First-principles data

| formula | space group | case | functional | isomer shift against NpAl2 (Np) [mm/s] |
|---|---|---|---|---|
| Cs3Ac2NpTe6 (cesium actinium neptunium telluride) | C2/m, monoclinic | 237Np Mössbauer resonance | r²SCAN+rVV10 | 26 |
| KLiNpBr6 (potassium lithium neptunium bromide) | P-31c, trigonal | 237Np Mössbauer resonance | DFT-r2SCAN | -2 |
| NpV2PoO8 | Cm, monoclinic | 237Np Mössbauer resonance | DFT-r2SCAN | 19 |
| K2MgNp2S6 | C2/m | 237Np Mössbauer spectrum | r²SCAN+rVV10 | -5 |